First-principles data

Within transition-state theory on r²SCAN+rVV10, the reaction GeCl4(g) → GeCl3* + Cl* (dissociative adsorption) at two top atoms that surface each other across a trough (bare Si and bare Si) on otherwise H-covered Si(110) (1.25 nm² cell) (remark: this method missed its lab check on barriers) is found to have a log rate (base 10, s⁻¹ per free site) with the gas at 1 Torr as the initial state, at 400 °C of 4.1, a log rate (base 10, s⁻¹ per free site) with the gas at 1 Torr as the initial state, at 600 °C of 3.7, a log rate (base 10, s⁻¹ per free site) with the gas at 1 Torr as the initial state, at 800 °C of 3.5 and a log rate (base 10, s⁻¹ per free site) with the gas at 1 Torr as the initial state, at 1000 °C of 3.5.

The etch step (*O)3Si(OH) + HF(g) → (*O)3SiF + H2O(g) (HF replacing OH) on α-cristobalite SiO2(101) with a single-silanol density of 4.9 × 10^14 cm⁻² (in-plane supercell area: 1.63 nm2) was studied in transition-state theory on ωB97M-V//r²SCAN+rVV10 with a CCSD(T) cluster correction (remark: r2SCAN+rVV10 missed its lab check on barriers), where its lg(r/s⁻¹) per free surface site at 25 °C, starting from the gas at a pressure of 1 Torr equals -10.8, its lg(r/s⁻¹) per free surface site at 250 °C, starting from the gas at a pressure of 1 Torr equals -5.2, its lg(r/s⁻¹) per free surface site at 600 °C, starting from the gas at a pressure of 1 Torr equals -2.2, its lg(k/s⁻¹) at 25 °C, reactant already adsorbed equals -9.5, its lg(k/s⁻¹) at 250 °C, reactant already adsorbed equals 0.0 and its lg(k/s⁻¹) at 600 °C, reactant already adsorbed equals 5.0.